Computed values

| Formula | Case | Functional | Remark | Result |
|---|---|---|---|---|
| amorphous In-Zn oxide (In:Zn = 1:3) | O atom (bonded to 4 Zn; 3.24 Å from the defect) at an O vacancy with one H 2.2 Å away (charge -1; as H on metal; the missing O was bonded to 1 In and 3 Zn; the metals nearest to the vacant site are Zn at 1.6 Å, In at 1.9 Å, Zn at 2.1 Å, Zn at 2.2 Å and Zn at 3.2 Å) | HSE06 on r²SCAN geometries | such values missed their lab check; a learned potential made the glass; the structure isn't a minimum in HSE06; it may ionize in a larger cell; metals trap two of the electrons, and in HSE06 such forms are almost never as stable as charge +1 | electric quadrupole coupling constant C_Q of the O-17 nucleus -1.87 MHz |
| amorphous mixed oxide of indium, gallium and zinc in the atomic proportions 2:1:2 | Ga atom (with a share of the trapped electrons; neighbours O at 1.85, 1.85 and 1.91 Å; nearest metal Zn at 2.72 Å; 1.6 Å from the defect) at an O vacancy (charge 0; the missing O was bonded to 1 In, 1 Ga and 1 Zn; nearest metals Ga at 1.6 Å, In at 1.6 Å, Zn at 2.0 Å, In at 3.3 Å and Zn at 3.4 Å) | DFT (r2SCAN) | not checked against measurements; a learned potential made the glass; with the core hole its sign may differ | initial-state Ga 1s core-level binding energy shift relative to the Ga average in the defect-free film 0.40 eV; Ga 1s BE shift (initial state only, same atom, defective minus pristine) 0.34 eV |
| H_i in a-SnO2 | sample #2 (156 atoms), Fermi level at the CBM, relative to ½H2 | DFT (r2SCAN) | a learned potential made the glass; the activation energy is too high, to judge by measurements on In-Ga-Zn oxides | ΔE_f(min) + ΔE_m(long-range) for charge state +1 -0.45 eV |
| amorphous gallium-zinc oxide (1:2 Ga:Zn) | O atom (neighbours Ga at 1.87 Å (which has 4 O), Zn at 2.00 Å (4 O), Zn at 2.05 Å (4 O), Zn at 2.13 Å (4 O)), pristine, quenched model 7 | HSE06 ΔSCF on r²SCAN geometries | not checked against measurements; a learned potential made the glass | XPS chemical shift ΔE_b of the O 1s level relative to its mean in the defect-free film -0.12 eV |